Relaxed structures from a DFT study of these cases:
- an O vacancy with added 2 H near the interface of Al2O3 on cation-terminated In0.5Ga0.5As(001)
- an O vacancy near the interface of Al2O3 on cation-terminated In0.5Ga0.5As(001)

They can include metastable forms and reference structures, such as a clean host or a free molecule. Learned potentials proposed many of the starting structures, and made any amorphous part.

A periodic cell (Al58As48Ga28H4In28O97), relaxed in HSE06:
263
Lattice="11.849 0 0 0 11.7451 0 0.4268 0.5867 31.418" pbc="T T T"
In 6.508 5.622 0.046
In 0.492 0.083 0.118
Ga 9.063 3.107 0.077
O 7.872 10.59 0.136
Ga 2.67 3.279 0.238
In 11.419 6.593 0.309
In 6.135 0.043 0.467
Ga 2.921 9.152 0.872
Ga 8.959 9.258 0.853
As 4.402 4.695 1.522
As 10.263 4.666 1.65
As 7.656 1.782 1.666
As 1.707 1.651 1.843
As 1.559 7.444 1.836
As 7.541 7.437 1.764
As 10.561 10.737 1.896
As 4.453 10.594 2.025
In 0.06 3.191 3.13
In 5.947 3.236 3.094
Ga 9.042 0.335 3.236
Ga 3.124 6.046 3.193
Ga 8.908 6.033 3.247
In 6.023 8.929 3.31
In 0.101 9.081 3.335
Ga 3.036 0.313 3.409
As 1.715 4.592 4.633
As 7.671 10.495 4.635
As 4.502 1.755 4.725
As 10.349 1.794 4.72
As 7.552 4.587 4.698
As 4.369 7.54 4.738
As 10.336 7.516 4.675
As 1.715 10.506 4.797
In 6.074 0.2 6.143
In 0.133 6.077 6.127
Ga 8.999 9.013 6.137
In 11.926 0.265 6.176
Ga 3.073 3.171 6.163
Ga 8.96 3.18 6.191
In 6.015 6.088 6.182
Ga 3.061 9.031 6.235
As 1.714 1.701 7.632
As 7.638 1.671 7.642
As 4.433 4.613 7.641
As 10.376 4.627 7.619
As 1.69 7.541 7.647
As 7.631 7.564 7.622
As 4.468 10.5 7.635
As 10.361 10.475 7.605
Ga 3.085 0.22 9.092
Ga 9.005 0.177 9.086
In 6.042 3.149 9.103
In 11.956 3.15 9.111
Ga 3.077 6.077 9.095
Ga 9.018 6.09 9.086
In 6.041 9.02 9.112
In 11.941 9.018 9.106
As 10.398 1.611 10.546
As 1.712 10.482 10.544
As 4.465 1.672 10.562
As 1.702 4.639 10.558
As 7.661 4.614 10.553
As 4.473 7.505 10.556
As 10.369 7.537 10.583
As 7.636 10.481 10.568
Ga 9.02 3.081 11.977
Ga 3.096 3.174 11.981
Ga 3.08 8.979 11.968
Ga 8.969 8.982 12.034
In 6.08 0.231 12.052
In 6.108 6.094 12.066
In 11.991 6.099 12.076
In 11.98 11.912 12.075
As 1.768 1.7 13.445
As 10.41 4.509 13.423
As 4.472 10.416 13.402
As 7.68 1.684 13.529
As 4.489 4.595 13.468
As 1.745 7.593 13.531
As 10.332 10.427 13.492
As 7.655 7.56 13.589
Ga 3.117 11.885 14.802
Ga 9.021 5.892 14.898
Ga 3.202 6.129 14.924
In 6.025 3.115 14.992
In 12.015 3.116 14.956
In 11.858 8.946 15.003
In 6.01 9.084 15.042
Ga 9.005 11.886 15
As 1.904 4.567 16.319
As 1.563 10.675 16.268
As 4.576 1.396 16.367
As 10.454 1.595 16.401
As 7.563 4.623 16.445
As 10.466 7.203 16.39
As 4.5 7.536 16.544
As 7.57 10.586 16.538
Ga 8.744 8.543 17.523
Ga 2.786 9.003 17.515
Ga 3.13 2.859 17.625
Ga 9.042 3.11 17.706
In 6.803 6.812 17.814
In 0.516 6.029 17.924
In 0.42 0.576 18.045
O 1.44 7.874 18.233
In 6.045 0.633 18.526
O 1.613 2.245 18.627
H 8.165 10.719 18.65
O 8.041 1.865 18.696
H 9.943 3.976 18.666
H 9.493 8.907 18.84
O 4.397 3.352 18.897
O 2.611 9.979 19.149
O 4.026 0.815 19.592
O 3.508 5.924 19.608
O 8.315 10.836 19.607
O 0.712 4.837 19.727
Al 4.856 4.872 19.677
Al 1.155 8.742 19.729
O 6.199 6.076 19.751
O 5.51 10.428 19.879
O 11.444 12.018 19.939
O 11.457 9.568 20.005
Al 1.202 3.168 20.06
Al 3.787 10.885 20.127
Al 10.13 10.817 20.208
Al 8.246 1.748 20.432
Al 4.372 2.31 20.556
O 11.869 7.279 20.571
O 6.496 1.467 20.665
Al 6.998 10.152 20.739
O 11.533 2.696 20.851
Al 3.166 6.823 20.991
O 2.34 8.337 21.019
O 2.71 3.173 21.112
O 5.375 3.838 21.055
Al 0.428 5.745 21.196
O 9.459 0.699 21.267
O 8.616 3.332 21.313
Al 6.243 6.877 21.344
O 7.146 8.446 21.352
Al 10.959 8.543 21.456
O 9.511 9.761 21.539
Al 11.397 1.02 21.677
O 3.086 10.736 21.834
Al 10.342 3.457 21.928
Al 6.926 3.864 21.911
O 2.072 5.771 22.02
O 4.595 6.976 22.01
O 4.387 1.282 22.142
O 7.215 11.224 22.126
O 10.957 5.09 22.212
Al 6.101 0.902 22.423
O 1.263 1.095 22.352
O 7 5.6 22.361
O 9.864 7.513 22.502
Al 2.163 9.307 22.511
Al 2.817 4.197 22.56
Al 8.47 8.626 22.643
O 0.349 9.116 22.622
Al 2.903 0.528 22.762
Al 9.041 11.387 22.843
O 10.934 11.499 23.015
O 6.726 2.565 23.066
O 10.946 2.391 23.231
O 4.162 4.771 23.542
Al 10.263 6.151 23.532
O 1.467 3.821 23.669
Al 3.827 6.617 23.741
O 2.922 8.162 23.674
Al 1.011 2.101 23.823
O 8.834 1.073 23.937
O 8.725 9.933 23.864
Al 11.845 10.301 23.9
O 7.592 7.736 23.952
Al 7.253 6.042 24.081
O 8.949 5.229 24.249
O 1.802 10.372 24.161
O 6.14 0.5 24.326
O 2.774 1.4 24.325
Al 7.335 1.768 24.492
O 11.739 6.443 24.484
O 5.273 6.781 24.744
Al 1.126 5.189 24.8
Al 10.259 1.683 24.911
Al 2.424 9.017 25.141
O 12.047 1.444 25.221
Al 4.971 4.739 25.202
O 6.754 4.738 25.155
O 2.672 5.89 25.217
Al 8.2 8.947 25.222
O 11.063 9.602 25.313
O 6.364 9.578 25.43
O 9.502 7.588 25.606
Al 8.52 4.149 25.701
O 10.232 3.378 25.797
Al 11.416 7.828 25.778
Al 6.066 11.276 25.815
Al 3.687 1.515 25.858
O 7.845 2.509 25.95
O 4.572 3.102 25.919
Al 5.418 8.172 25.903
O 3.755 8.748 26.247
O 9.743 0.513 26.295
O 1.01 4.346 26.348
O 1.28 8.313 26.253
O 4.563 11.853 26.493
Al 0.73 1.067 26.832
O 8.61 9.708 26.788
Al 10.29 10.532 26.752
O 4.521 5.398 26.906
Al 2.625 5.108 27.033
O 2.384 1.516 27.095
Al 11.397 3.676 27.123
O 11.152 6.575 27.092
Al 9.39 6.655 27.095
O 6.582 7.474 27.085
O 12.096 11.205 27.109
O 8.671 5.072 27.234
O 6.935 12.07 27.189
Al 8.441 1.305 27.358
Al 2.628 8.096 27.629
Al 4.845 3.696 27.705
O 11.541 2.07 27.876
O 1.936 6.453 27.994
Al 5.59 6.355 28.145
Al 7.648 8.833 28.102
O 3.102 3.818 28.201
O 10.859 9.44 28.232
Al 5.436 12.148 28.347
O 4.909 2.116 28.415
O 4.177 7.565 28.448
O 8.637 2.698 28.468
O 6.224 4.647 28.477
Al 12.13 6.198 28.481
O 8.877 7.458 28.512
O 6.093 9.694 28.494
Al 0.404 10.395 28.633
Al 3.081 1.964 28.739
Al 7.953 4.25 28.72
O 11.738 4.492 28.715
O 2.002 9.536 28.7
O 9.253 12.093 28.839
O 3.736 11.916 29.122
Al 10.659 1.32 29.26
Al 10.022 8.472 29.488
Al 5.212 8.562 29.466
O 8.486 9.522 29.547
O 11.474 7.189 29.708
O 6.204 7.115 29.764
Al 3.065 10.492 29.772
Al 8.087 11.178 29.794
O 11.795 11.722 29.76
O 6.532 12.052 29.828
O 1.708 2.106 29.892
Al 0.63 3.509 30.033
O 8.294 4.743 30.437
O 10.873 2.644 30.545
O 4.199 9.389 30.601
H 4.119 3.206 30.666
O 1.496 4.609 31.071
O 10.459 8.782 31.21
O 2.179 10.787 31.255

A periodic cell (Al58As48Ga28H4In28O97, charge +1, net moment 1 μB), relaxed in HSE06:
263
Lattice="11.849 0 0 0 11.7451 0 0.4268 0.5867 31.418" pbc="T T T"
In 6.503 5.619 0.034
In 0.5 0.052 0.121
Ga 9.06 3.096 0.077
O 7.878 10.552 0.127
Ga 2.666 3.284 0.245
In 11.404 6.572 0.296
In 6.139 0.009 0.463
Ga 2.927 9.121 0.864
Ga 8.965 9.231 0.86
As 4.387 4.707 1.516
As 7.636 1.774 1.654
As 10.242 4.663 1.653
As 1.687 1.652 1.838
As 1.536 7.437 1.831
As 7.521 7.434 1.763
As 10.548 10.734 1.893
As 4.433 10.591 2.016
In 5.924 3.235 3.082
In 11.886 3.19 3.13
Ga 9.02 0.337 3.227
Ga 3.096 6.05 3.192
Ga 8.883 6.037 3.25
In 5.999 8.932 3.308
In 0.084 9.079 3.334
Ga 3.013 0.318 3.403
As 1.677 4.607 4.634
As 7.632 10.515 4.631
As 4.464 1.775 4.721
As 10.308 1.809 4.716
As 7.511 4.6 4.693
As 10.295 7.54 4.678
As 4.329 7.559 4.735
As 1.678 10.525 4.795
In 6.033 0.222 6.137
In 0.092 6.1 6.122
Ga 8.954 9.046 6.138
In 11.883 0.285 6.169
Ga 3.032 3.193 6.161
Ga 8.916 3.203 6.186
In 5.971 6.107 6.173
Ga 3.02 9.056 6.231
As 1.656 1.735 7.63
As 7.579 1.709 7.642
As 4.378 4.651 7.643
As 10.32 4.664 7.615
As 1.632 7.582 7.644
As 7.569 7.602 7.617
As 4.412 10.539 7.635
As 10.3 10.526 7.614
Ga 8.944 0.241 9.097
Ga 3.02 0.259 9.087
In 5.983 3.187 9.102
In 11.896 3.189 9.102
Ga 3.015 6.123 9.087
Ga 8.959 6.137 9.072
In 5.977 9.06 9.106
In 11.875 9.06 9.097
As 7.596 4.671 10.547
As 1.621 10.544 10.546
As 4.385 1.725 10.564
As 10.315 1.702 10.572
As 1.626 4.695 10.553
As 4.388 7.566 10.56
As 10.298 7.586 10.579
As 7.57 10.529 10.566
In 6.007 0.284 12.03
Ga 3.009 3.232 11.97
Ga 8.962 3.202 12.015
In 6.035 6.15 12.039
Ga 2.967 9.029 11.96
Ga 8.904 9.041 12.027
In 11.888 0.238 12.073
In 11.911 6.146 12.07
As 4.406 4.668 13.448
As 4.351 10.495 13.366
As 1.628 1.819 13.454
As 7.596 1.767 13.507
As 10.296 4.68 13.521
As 1.618 7.658 13.55
As 10.264 10.475 13.502
As 7.585 7.604 13.576
Ga 2.992 11.986 14.738
Ga 3.086 6.174 14.886
In 5.891 9.095 14.919
Ga 8.916 11.968 14.936
In 5.949 3.208 14.962
In 11.873 3.231 15.001
Ga 8.993 6.136 15.073
In 11.703 8.947 15.073
As 1.47 10.734 16.211
As 4.483 1.456 16.263
As 10.369 1.619 16.422
As 1.845 4.615 16.36
As 7.412 10.623 16.414
As 7.553 4.612 16.482
As 4.425 7.59 16.487
As 10.408 7.366 16.713
Ga 2.808 9.151 17.404
Ga 3.079 2.845 17.602
Ga 8.869 9.058 17.609
Ga 8.864 2.965 17.768
In 6.651 6.756 17.815
In 0.326 0.531 18.035
In 6.035 0.429 18.178
O 1.463 8.084 18.242
H 9.248 11.445 18.196
In 1.21 6.042 18.382
O 9.742 10.674 18.506
O 1.643 2.096 18.622
O 7.866 1.558 18.728
O 4.304 3.381 18.917
H 8.041 8.504 18.883
H 9.597 3.647 18.972
O 2.744 10.123 19.126
O 4.329 0.774 19.561
O 3.224 5.977 19.564
Al 4.612 4.897 19.726
O 5.977 6.043 19.75
Al 1.352 9.063 19.677
O 0.774 4.566 19.816
O 5.676 10.324 19.859
Al 1.219 2.911 20.109
O 11.728 11.841 20.062
O 11.487 9.36 20.178
Al 10.288 10.744 20.217
Al 3.989 10.884 20.16
Al 8.187 1.769 20.461
Al 4.438 2.289 20.551
O 12.053 6.922 20.558
O 6.469 1.994 20.93
O 11.511 2.559 20.886
Al 7.037 9.995 20.892
O 2.334 8.391 21
O 9.428 0.607 21.072
O 2.683 2.972 21.145
Al 3.011 6.805 21.065
O 8.918 9.835 21.119
O 5.025 3.968 21.219
Al 0.475 5.417 21.301
O 8.621 3.257 21.409
Al 6.122 6.727 21.39
Al 11.291 8.169 21.464
O 6.978 8.29 21.46
Al 11.466 0.914 21.696
O 3.201 10.689 21.835
Al 6.757 3.683 21.894
Al 10.316 3.327 21.988
O 4.476 6.833 22.011
O 7.114 11.389 22.011
O 4.368 1.237 22.146
O 2.109 5.624 22.086
O 10.94 4.955 22.296
O 1.278 0.958 22.438
O 6.929 5.459 22.353
O 9.934 7.489 22.388
Al 6.054 1.003 22.546
Al 8.461 8.496 22.521
Al 2.247 9.29 22.542
Al 2.969 4.049 22.551
O 0.44 8.934 22.694
Al 8.941 11.367 22.699
Al 2.931 0.44 22.818
O 10.867 11.253 22.759
O 10.965 2.228 23.241
O 6.627 2.622 23.296
Al 10.243 6.118 23.554
O 1.529 3.725 23.652
O 4.185 4.672 23.668
O 2.98 8.127 23.673
O 8.71 9.854 23.667
Al 3.817 6.522 23.813
Al 11.841 10.224 23.832
O 8.837 1.002 23.883
Al 1.063 2.022 23.868
O 7.699 7.622 23.902
Al 7.223 5.958 24.063
O 1.83 10.351 24.11
O 8.944 5.172 24.235
O 2.823 1.33 24.368
O 11.765 6.392 24.439
O 6.163 12.181 24.367
Al 7.368 1.695 24.563
O 5.338 6.765 24.686
Al 1.153 5.121 24.756
Al 10.26 1.634 24.931
Al 8.254 8.899 25.118
Al 2.455 8.991 25.129
O 12.055 1.335 25.221
Al 5.047 4.577 25.24
O 6.8 4.708 25.233
O 2.647 5.902 25.208
O 11.065 9.581 25.26
O 6.411 9.52 25.361
O 9.573 7.532 25.528
Al 8.556 4.114 25.701
Al 11.462 7.785 25.74
O 10.282 3.342 25.764
Al 3.721 1.431 25.909
Al 5.45 8.129 25.862
Al 6.096 11.194 25.85
O 7.932 2.457 25.973
O 4.647 2.983 25.973
O 1.297 8.307 26.227
O 3.786 8.711 26.226
O 1.042 4.288 26.316
O 9.742 12.208 26.284
O 4.586 11.76 26.529
O 8.633 9.653 26.699
Al 10.31 10.488 26.732
Al 0.743 1.012 26.848
O 4.53 5.331 26.872
Al 2.637 5.07 27.022
Al 9.429 6.624 27.05
O 2.396 1.459 27.114
Al 11.429 3.64 27.11
O 11.19 6.549 27.062
O 6.594 7.433 27.056
O 12.106 11.149 27.103
O 8.733 5.031 27.233
O 6.96 12.033 27.193
Al 8.464 1.267 27.388
Al 2.646 8.061 27.614
Al 4.859 3.64 27.743
O 11.543 2.03 27.863
O 1.945 6.422 27.971
Al 7.649 8.801 28.037
Al 5.606 6.319 28.119
O 3.113 3.777 28.197
O 10.854 9.408 28.214
O 8.89 7.439 28.448
O 4.19 7.516 28.424
O 6.075 9.666 28.416
Al 5.438 12.082 28.361
O 4.916 2.061 28.455
O 8.649 2.667 28.491
O 6.243 4.615 28.464
Al 12.142 6.172 28.472
Al 0.404 10.352 28.636
Al 7.979 4.231 28.718
O 11.765 4.461 28.692
O 2.003 9.488 28.689
Al 3.086 1.92 28.764
O 9.271 12.062 28.842
O 3.73 11.871 29.133
Al 10.673 1.298 29.269
Al 5.222 8.537 29.429
Al 10.008 8.44 29.463
O 8.467 9.491 29.49
O 6.226 7.098 29.73
O 11.464 7.159 29.69
Al 3.059 10.444 29.77
Al 8.101 11.142 29.791
O 11.806 11.692 29.753
O 6.535 11.989 29.828
O 1.704 2.081 29.897
Al 0.635 3.491 30.037
O 8.303 4.739 30.431
O 10.878 2.632 30.542
O 4.21 9.35 30.582
H 4.108 3.199 30.671
O 1.493 4.607 31.06
O 10.436 8.757 31.185
O 2.17 10.741 31.247

A periodic cell (Al58As48Ga28H2In28O98), relaxed in r2SCAN:
262
Lattice="11.849 0 0 0 11.7451 0 0.4268 0.5867 31.418" pbc="T T T"
In 6.552 5.591 0.03
In 0.493 0.065 0.101
Ga 9.092 3.075 0.065
O 7.911 10.596 0.1
Ga 2.68 3.276 0.23
In 11.444 6.591 0.299
In 6.154 0.052 0.413
Ga 8.993 9.267 0.834
Ga 2.947 9.164 0.891
As 4.39 4.732 1.509
As 10.258 4.681 1.639
As 7.652 1.799 1.653
As 7.551 7.467 1.739
As 1.701 1.667 1.835
As 1.564 7.472 1.848
As 10.557 10.769 1.895
As 4.461 10.647 2.008
In 0.071 3.232 3.123
In 5.943 3.279 3.084
Ga 9.041 0.379 3.232
Ga 3.129 6.089 3.198
Ga 8.908 6.08 3.237
In 6.037 8.98 3.29
In 0.105 9.125 3.342
Ga 3.042 0.364 3.404
As 1.707 4.656 4.641
As 7.659 10.568 4.638
As 4.483 1.825 4.732
As 10.331 1.865 4.715
As 7.539 4.658 4.694
As 4.358 7.618 4.729
As 10.31 7.588 4.685
As 1.709 10.578 4.801
In 0.122 6.16 6.131
Ga 8.984 9.111 6.149
In 6.066 0.284 6.154
In 11.919 0.354 6.177
Ga 3.064 3.255 6.175
Ga 8.954 3.272 6.186
In 6.007 6.18 6.181
Ga 3.056 9.117 6.236
As 1.69 1.808 7.648
As 7.621 1.789 7.646
As 10.343 4.736 7.633
As 1.672 7.647 7.649
As 7.599 7.685 7.636
As 4.438 10.604 7.65
As 10.328 10.601 7.623
As 4.406 4.727 7.65
Ga 3.062 0.338 9.105
Ga 8.987 0.335 9.111
In 6.035 3.282 9.112
In 11.935 3.274 9.132
Ga 3.052 6.2 9.107
Ga 8.993 6.231 9.091
In 6.012 9.145 9.147
In 11.921 9.141 9.101
As 4.438 1.815 10.56
As 10.341 1.801 10.602
As 1.671 4.785 10.581
As 7.623 4.792 10.572
As 4.411 7.644 10.592
As 10.336 7.684 10.593
As 1.665 10.622 10.557
As 7.611 10.644 10.583
Ga 3.078 3.318 11.982
Ga 8.997 3.341 12.039
Ga 3.005 9.122 11.998
Ga 8.954 9.163 12.036
In 11.931 0.32 12.088
In 6.063 0.412 12.072
In 6.053 6.247 12.11
In 11.951 6.252 12.101
As 1.723 1.872 13.423
As 4.409 10.59 13.373
As 7.633 1.94 13.537
As 4.431 4.742 13.513
As 10.281 10.6 13.533
As 10.35 4.786 13.561
As 1.652 7.758 13.598
As 7.618 7.768 13.586
Ga 3.088 0.339 14.771
Ga 3.092 6.244 14.948
Ga 8.996 0.441 14.959
In 12.022 3.311 14.964
Ga 8.983 6.272 15.044
In 5.983 9.311 15
In 5.979 3.307 15.092
In 11.759 9.113 15.115
As 1.59 10.795 16.244
As 4.521 1.522 16.362
As 10.499 1.763 16.397
As 1.799 4.767 16.425
As 4.475 7.704 16.449
As 7.432 10.979 16.431
As 7.606 4.848 16.51
As 10.254 7.636 16.745
Ga 2.758 9.079 17.477
Ga 3.058 2.964 17.588
Ga 9.195 3.336 17.741
Ga 8.606 9.34 17.743
In 6.476 6.792 17.906
In 0.423 0.597 18.043
In 0.311 6.131 18.118
O 1.458 7.9 18.183
In 6.002 0.507 18.511
H 10.155 4.332 18.518
O 1.606 2.26 18.6
O 8.288 2.06 18.674
O 7.319 8.463 18.723
O 4.349 3.309 18.89
O 2.601 9.976 19.15
O 8.674 10.486 19.274
O 4.003 0.746 19.545
O 3.526 5.882 19.587
Al 4.83 4.774 19.726
Al 1.207 8.768 19.686
O 0.763 4.78 19.776
O 6.194 5.93 19.802
O 5.544 10.38 19.781
O 11.421 9.427 19.887
O 11.609 11.893 19.965
Al 1.209 3.11 20.073
Al 3.832 10.82 20.122
Al 10.198 10.757 20.161
Al 7.169 9.789 20.296
Al 8.341 1.725 20.358
O 6.585 1.364 20.498
Al 4.344 2.225 20.523
O 11.855 7.156 20.507
O 11.528 2.618 20.82
Al 3.177 6.764 20.982
O 2.335 8.269 20.992
O 9.516 0.6 21.148
O 2.721 3.089 21.123
O 5.367 3.708 21.06
Al 0.459 5.674 21.241
O 8.655 3.269 21.326
Al 6.26 6.767 21.379
O 7.173 8.289 21.368
Al 10.958 8.443 21.405
O 9.572 9.675 21.525
Al 11.446 0.933 21.65
O 3.119 10.64 21.825
O 7.308 11.022 21.841
Al 10.368 3.384 21.937
Al 6.936 3.745 21.894
O 2.107 5.71 22.045
O 4.598 6.89 22.014
O 4.46 1.132 22.053
Al 6.191 0.669 22.24
O 10.991 5.01 22.241
O 1.31 1.022 22.324
O 6.988 5.467 22.379
O 9.87 7.426 22.484
Al 2.176 9.228 22.503
Al 2.836 4.112 22.572
Al 8.457 8.549 22.617
O 0.36 9.028 22.56
Al 2.958 0.451 22.724
Al 9.044 11.243 22.714
O 6.747 2.377 22.955
O 10.96 11.413 22.96
O 10.983 2.297 23.209
O 4.179 4.678 23.545
Al 10.264 6.082 23.538
O 1.472 3.74 23.661
Al 3.817 6.528 23.735
O 2.92 8.079 23.672
O 8.872 0.943 23.831
Al 1.041 2.01 23.804
O 8.709 9.854 23.835
O 7.601 7.628 23.944
Al 11.84 10.206 23.857
Al 7.28 5.934 24.078
O 1.793 10.281 24.147
O 8.966 5.122 24.236
O 6.21 12.037 24.202
O 2.821 1.343 24.278
Al 7.361 1.603 24.383
O 11.752 6.373 24.479
O 5.261 6.679 24.748
Al 10.273 1.557 24.847
Al 1.123 5.103 24.795
Al 2.422 8.938 25.144
O 12.068 1.326 25.187
O 6.766 4.645 25.164
Al 4.984 4.671 25.205
O 2.668 5.807 25.214
Al 8.197 8.858 25.192
O 11.062 9.513 25.279
O 6.362 9.461 25.41
O 9.508 7.495 25.585
Al 8.524 4.025 25.673
Al 6.075 11.168 25.744
Al 3.7 1.444 25.827
O 10.237 3.26 25.77
Al 11.419 7.746 25.772
O 7.847 2.371 25.85
O 4.579 3.03 25.913
Al 5.409 8.072 25.893
O 9.745 12.155 26.239
O 1.009 4.25 26.339
O 1.276 8.238 26.262
O 3.751 8.656 26.257
O 4.574 11.768 26.42
Al 10.286 10.441 26.72
Al 0.736 0.97 26.807
O 8.604 9.615 26.768
O 4.516 5.323 26.917
Al 2.622 5.021 27.03
O 2.389 1.432 27.061
Al 11.39 3.582 27.101
O 11.151 6.491 27.086
Al 9.386 6.564 27.078
O 6.565 7.389 27.092
O 12.101 11.109 27.098
O 6.937 11.96 27.136
O 8.678 4.972 27.206
Al 8.435 1.206 27.292
Al 2.619 8.01 27.639
Al 4.851 3.611 27.705
O 11.546 1.975 27.855
O 1.926 6.363 27.997
Al 7.625 8.752 28.082
O 3.101 3.724 28.198
Al 5.576 6.28 28.16
O 10.843 9.354 28.211
Al 5.441 12.032 28.298
O 4.916 2.015 28.387
O 8.6 2.603 28.411
O 6.221 4.571 28.491
Al 12.116 6.116 28.483
O 8.867 7.376 28.495
O 4.16 7.487 28.482
O 6.062 9.638 28.465
Al 0.389 10.307 28.63
Al 3.085 1.867 28.708
Al 7.955 4.17 28.696
O 11.723 4.407 28.697
O 1.983 9.44 28.723
O 9.264 12.004 28.785
O 3.728 11.819 29.074
Al 10.66 1.234 29.24
Al 10.003 8.401 29.474
Al 5.204 8.509 29.472
O 8.456 9.442 29.541
O 11.445 7.113 29.704
O 6.221 7.073 29.755
Al 3.05 10.42 29.773
Al 8.097 11.113 29.763
O 11.79 11.642 29.756
O 6.536 11.977 29.787
O 1.721 2.035 29.881
Al 0.642 3.444 30.01
O 8.328 4.689 30.403
O 10.883 2.571 30.531
O 4.205 9.346 30.619
H 4.142 3.207 30.677
O 1.497 4.573 31.034
O 10.486 8.788 31.18
O 2.187 10.766 31.261
